Mg4ZnSe5 (I4/m); DFT (PBE); enthalpy of formation: -1.1 eV/atom
In2 O4 Pb1 (Cc, no. 9); PBE0@PBE; calculated band gap: 4.4 eV